formula & system & functional & remark & vertical position of Cl above the clean surface's outermost atoms [angstrom] & Cl displacement from the ideal lattice site [angstrom] & nearest-neighbor Cl–Ni distance [angstrom] & nearest-neighbor Cl–Si distance [angstrom] & Bader effective charge of Cl [e] & max. host atom displacement [angstrom] \\
\hline
Ni/Si-terminated NiSi(010) with one Ni atom 3.3 Å below the surface replaced by Cl & cell edges b₀ < a₀ < c₀ & rev-vdW-DF2 & metastable, as a structure with a displaced host atom lies lower & -3.10 & 0.78 & 2.18 & 2.34 & -0.77 & 0.68 \\